Computed values

crystal & case & functional & remark & +1/0 CTL referenced to the VBM of amorphous Al$_2$O$_3$ [eV] \\
\hline
oxygen vacancy (V_O) close to the interface between amorphous Al$_2$O$_3$ and amorphous SiO$_2$ & z = 4.4 Å into a-Al$_2$O$_3$ (z = 0 at interface 1), bonding neighbors: 3 Al & TASK & one site in one model; a metastable level in HSE06; includes a wider rearrangement of the stack; the same calculation in HSE06 missed its lab check & 2.95 \\